Calculated properties

## Cr2TeO6 (space group P42/mnm)
hybrid DFT (HSE06) results
theoretical band gap: 3.16 eV

## In8PAs3Sb4 (space group Pm), neutral As vacancy (site 3 of 3), 32-atom cell, from the pure elements
hybrid DFT (HSE06) results
remark: doubtful: it includes the strain energy of another functional's geometry
defect formation energy: 2.78 eV

## hexagonal Zr₂RuGa₃ intermetallic (space group P6₃/mmc), Va_Ru⁰ defect, 36-atom cell, from the pure elements
hybrid DFT (HSE06) results
remark: doubtful: it includes the strain energy of another functional's geometry
defect formation energy: 2.89 eV

## lead tin telluride (PbSnTe₂), film, in (11-20) orientation,, about 9 Å thick ({110} on the underlying cubic axes)
DFT (PBEsol) results
lattice constant a: 7.793 Å
lattice constant b: 14.95 Å
mean distance to the nearest neighbour: 2.993 Å
height between the outermost atoms: 7.096 Å

## tetragonal Nb₄MoNi intermetallic (space group P4/mmm)
DFT (PBEsol) results
elastic constant C33: 275.6 GPa
elastic constant C44: 50.55 GPa
Poisson's ratio (Hill average): 0.378
longitudinal speed of sound in a polycrystal: 5.513 km/s
transverse speed of sound in a polycrystal: 2.445 km/s
elastic Debye temperature: 326.1 K

## monoclinic barium indium germanide (Ba₃In₄Ge₂) (space group C2/m)
SOGGA results
density of states within about 0.4 eV of the Fermi level: 0.354 states/eV per atom

## α-TeO2 (space group P41212), Ru substituting for Te, 1 in 8
DFT (r2SCAN) results
net spin moment of the cell: 2 μB

## 1T-PtSe₂ (space group P-3m1)
rVV10 results
remark: doubtful: the average over energy may be far from the value at the Fermi level itself, and can even change the other way
density of states within about 0.4 eV of the Fermi level: 0.298 states/eV per atom